DFT results

Task: estimate the PBEsol on r2SCAN geometries result for Ru on Ni's site in amorphous Ni55W45 (mean over sites) (remark: the same calculation in r2SCAN missed its lab check; a learned potential made the glass; only 2 sites gave a value; sites were chosen for an easy hop of the host's atom).
Answer: activation energy of the vacancy hop relative to Ni's own (barrier difference less binding) 0.00 eV

Task: estimate the RPBE on r2SCAN geometries result for Sb on Ni's site in amorphous Zr61Ni39 (mean over sites) (remark: the same calculation in r2SCAN missed its lab check; a learned potential made the glass; some hops differ from the host atom's; some hops end in hardly any well; only 2 sites gave a value; sites were chosen for an easy hop of the host's atom).
Answer: activation energy of the vacancy hop relative to Ni's own (barrier difference less binding) -0.19 eV

Q: What does RPBE on r2SCAN geometries give for substitutional Mo on the Ni site in amorphous Ni₅₀Ta₅₀ (averaged over sites) (remark: the same calculation in r2SCAN missed its lab check; a learned potential made the glass; only 1 site gave a value; sites were chosen for an easy hop of the host's atom)?
A: The activation energy of the vacancy hop relative to Ni's own (barrier difference less binding) is -0.05 eV.